With anisotropic Eliashberg theory in r2SCAN, we obtain for HfIrSn [F-43m, #216] a superconducting temperature by anisotropic Eliashberg theory in r2SCAN of 3.2 K.
Calculations on ordered WTe0.5S1.5 [R3m, #160] (temperature: 300) with Boltzmann equation in r2SCAN+rVV10 yield a mean lattice thermal conductivity in r2SCAN with dispersion forces at 300 K of 28.38 W/(m K), a lattice thermal conductivity in its worst direction at 300 K by the Boltzmann equation in r2SCAN of 2.31 W/(m K), a ratio of the best direction's lattice thermal conductivity to the worst's at 300 K by the Boltzmann equation in r2SCAN of 17.89, a mean width of the phonons, as a share of their frequency, at 300 K by the Boltzmann equation in r2SCAN of 0.19 % and a share of the lattice thermal conductivity that is tunnelling between modes at 300 K by the Boltzmann equation in r2SCAN of 0.32 %.
Calculations on AcZrNbO6 [P-31c] with DFT-r2SCAN (remark: without LO-TO splitting) yield a highest zone-center phonon frequency of 717 cm-1.
Calculations on Rb3B3C12N3H2 [P321, #150] with DFT-r2SCAN yield a shear modulus of 62 GPa and a Young's modulus of 150 GPa.